Crystal	Symmetry	System	Method	Result
(111) gamma′-TaCo₃ surface	-	TaCo₃-terminated, with TaCo₃ beneath	r²SCAN	surface relaxation Δz of the outer Ta atoms (relative to the slab center, outward positive) -0.06 Å; surface relaxation Δz of the outer Co atoms (relative to the slab center, outward positive) -0.03 Å
(010) NbW₅ surface	Cmmm	terminated by half a layer of NbW, with 2 W beneath	r²SCAN	surface relaxation Δz of the outer Nb atoms (relative to the slab center, outward positive) -0.10 Å; surface relaxation Δz of the outer W atoms (relative to the slab center, outward positive) -0.24 Å
(103) ThAu₂Si₂ surface	I4/mmm	Au-terminated, with Si beneath	r²SCAN	surface relaxation Δz of the outer Au atoms (relative to the slab center, outward positive) -0.32 Å
(0001) CdI2-type GeI₂ surface	-	I-terminated, with Ge beneath	r2SCAN+rVV10	surface relaxation Δz of the outer I atoms (relative to the slab center, outward positive) 0.00 Å
delafossite AgInO2	R-3m	(01-12) surface, ending in O over AgIn	r²SCAN	surface relaxation Δz of the outer O atoms (relative to the slab center, outward positive) -0.04 Å
(0001) Zr₃Ru₄In surface	R3̄m	terminated by half a layer of In, with Ru beneath	r²SCAN	surface relaxation Δz of the outer In atoms (relative to the slab center, outward positive) -0.02 Å
(101̄0) 6H-perovskite Ba₃NiIr₂O₉ surface	-	terminated by half a layer of Ba₂Ni₂, with O beneath	r²SCAN	surface relaxation Δz of the outer Ba atoms (relative to the slab center, outward positive) -0.13 Å; surface relaxation Δz of the outer Ni atoms (relative to the slab center, outward positive) -0.69 Å
(110) NaCl-type LaTe surface	-	terminated by half a layer of LaTe, with LaTe beneath	r2SCAN+rVV10	surface relaxation Δz of the outer La atoms (relative to the slab center, outward positive) -0.39 Å; surface relaxation Δz of the outer Te atoms (relative to the slab center, outward positive) 0.17 Å
strontium hexaaluminate (SrAl₁₂O₁₉)	-	(101̄0) surface plane, terminated by Sr (out of SrAl₆O₂), with O, half a layer of O, Al₆O₂ (out of SrAl₆O₂) and 2 O beneath	r²SCAN	surface relaxation Δz of the outer Sr atoms (relative to the slab center, outward positive) -0.05 Å
YbMo6S8	R-3	(10-11) surface, ending in half a plane of Yb over S	r²SCAN	surface relaxation Δz of the outer Yb atoms (relative to the slab center, outward positive) -1.63 Å
(011) Li₃AuS₂ surface	Ibam	terminated by half a layer of Li, with S beneath	r²SCAN	surface relaxation Δz of the outer Li atoms (relative to the slab center, outward positive) -0.21 Å
SnPO3F	P21/c	(010) surface, ending in OF over Sn	r2SCAN+rVV10	surface relaxation Δz of the outer O atoms (relative to the slab center, outward positive) -0.03 Å; surface relaxation Δz of the outer F atoms (relative to the slab center, outward positive) 0.09 Å
(110) ScSn₃ surface	Cmcm	Sc-terminated, with Sn beneath	r²SCAN	surface relaxation Δz of the outer Sc atoms (relative to the slab center, outward positive) -0.42 Å
(100) BaTm₂S₄ surface	Pnma	Ba-terminated, with S beneath	r2SCAN+rVV10	surface relaxation Δz of the outer Ba atoms (relative to the slab center, outward positive) -0.28 Å
(100) Fe₄Al₃Ge surface	P4/mmm	terminated by half a layer of Fe, with Al₃Ge beneath	r²SCAN	surface relaxation Δz of the outer Fe atoms (relative to the slab center, outward positive) 0.04 Å
(0001) ZrMo₂O₈ surface	P3̄m1	O-terminated, with Mo beneath	r2SCAN+rVV10	surface relaxation Δz of the outer O atoms (relative to the slab center, outward positive) 0.02 Å